DFT results

B-doped layered hexagonal AlN (4.17% of cation sites, layers held flat), in-plane cell vectors of the wurtzite phase's (0001) plane scaled by +2% biaxial strain, one special quasi-random Al46B2N48 cell by r2SCAN+rVV10 (remark: not checked against measurements) => energy relative to the wz film 293.9 meV per formula unit
substrate-free HfO2 film with a thickness of 8 cation layers, cut parallel to the (011) plane of the polar Pca21 crystal, 37 Å² surface cell with 1 O chemisorbed on each side in a peroxide configuration, polar along [001] by r2SCAN+rVV10 (remark: not checked against measurements; it may have no barrier to the lower form; only metastable) => average Bader charge on the cations of cation plane 1, counting from the surface with positive polarization charge 2.60 e, average Bader charge on the cations of cation plane 2, counting from the surface with positive polarization charge 2.66 e, average Bader charge on the cations of cation plane 3, counting from the surface with positive polarization charge 2.65 e, average Bader charge on the cations of cation plane 4, counting from the surface with positive polarization charge 2.66 e, average Bader charge on the cations of cation plane 5, counting from the surface with positive polarization charge 2.66 e, average Bader charge on the cations of cation plane 6, counting from the surface with positive polarization charge 2.67 e
H2O* + O* → 2 OH* on the Rh(111) surface by rev-vdW-DF2 (remark: this method missed its lab check; a lower minimum lies just before the saddle) => E_act vs. separately adsorbed reactants 0.37 eV
bare (0001) face of ruthenium, inhibitor layer of chlorotrimethylsilane (bound by SiMe3Cl → SiC3H8Cl* + ½ H2), surface cell area 1.57 nm² by RPBE//r2SCAN+rVV10 (remark: r2SCAN+rVV10 missed its lab check on layers' densities and losses) => reaction energy per molecule for raising the grafting density from 0 to 0.6 nm⁻² 0.76 eV
V_O defect in the interface region of a-ZrO2 on a-Al2O3, z = 0.1 Å into a-Al2O3 (z = 0 at interface 1), bonding neighbors: 1 Al, 2 Zr by TASK (remark: one site in one model; the glass itself may hold the carrier; the defect moves or rebonds away from this site; a lower structure may be missing; the same calculation in HSE06 missed its lab check) => defect level (+2/+1) above E_V of a-ZrO2 4.01 eV
InGaZnO4 (space group P2/m), vanadium (V, which isn't a vacancy) on Ga's site, with its cations ordered, in its lowest form at each charge by r²SCAN (remark: not checked against measurements) => algebraically smallest eigenvalue of P_ij, the elastic dipole tensor, in the +2 charge state with E_F at the valence-band edge (positive if the crystal expands) 0.3 eV, intermediate principal double-force moment of the defect (elastic dipole, positive = expansive), charge +2, Fermi level at the top of the valence band 3.6 eV, highest principal component of the elastic dipole tensor, P_max (charge state +2, Fermi level at the valence band maximum, positive for expansion of the host) 12.5 eV
fluorinated bixbyite In2O3(111), F areal density 3.4 × 10¹⁴ cm⁻², reaction In* + F* + HCOOH(g) → In(HCOO)* + HF(g) at a top In atom (originally bonded to 3 O and 3 F), 1.78 nm² supercell by RPBE//r2SCAN+rVV10 (remark: not checked against measurements; a state may be metastable) => ΔE of ligand uptake 0.48 eV
gas-phase reaction Zr(OtBu)4 + H2S → Zr(OtBu)3(SH) + tBuOH by ωB97M-V//PBE0-D3(BJ) (remark: not checked against measurements) => reaction enthalpy ΔH_r at T = 298 K 39.7 kJ mol⁻¹, reaction Gibbs free energy at 298 K and 1 bar 37 kJ mol⁻¹, reaction Gibbs free energy at 500 K and 1 bar 33 kJ mol⁻¹, reaction Gibbs free energy at 700 K and 1 bar 28 kJ mol⁻¹